{"compound": "Mn2CrSbO6", "space_group": "P21/c", "method": "DFT (r2SCAN)", "shear modulus [GPa]": 92, "Young's modulus [GPa]": 238}
{"compound": "Li2Cu3", "space_group": "#139", "method": "r2SCAN, for the best-conducting or the mean polarisation", "energy of the lowest plasmon for the best-conducting or the mean polarisation [eV]": 10.09}
{"compound": "rhodium diarsenide", "space_group": "#14", "method": "hybrid DFT (HSE06)", "calculated least direct gap [eV]": 0.75, "experimental value": "optical gap 1.15 eV (powder, 298 K, diffuse reflectance)"}
{"compound": "GdIr2Si2", "space_group": "P4/nmm", "method": "Meep, on r2SCAN+rVV10", "wire-grid extinction ratio at 365 nm [dB]": 24.1, "wire-grid transmittance at 365 nm [%]": 65}
{"compound": "monoclinic dibarium titanate", "system": "(011) surface plane", "method": "r2SCAN+rVV10", "surface energy [J/m²]": 0.85}
{"compound": "BaPo", "space_group": "Fm-3m", "method": "hybrid DFT (HSE06)", "lattice thermal conductivity in its best direction at 300 K by the Boltzmann equation in HSE06 [W/(m K)]": 4.96}
{"compound": "Ca3CdO4", "space_group": "#44", "method": "DFT (r2SCAN)", "calculated band gap [eV]": 2.47}
{"compound": "LiBaSb", "space_group": "P63/mmc", "method": "hybrid DFT (HSE06)", "calculated band gap [eV]": 1.29}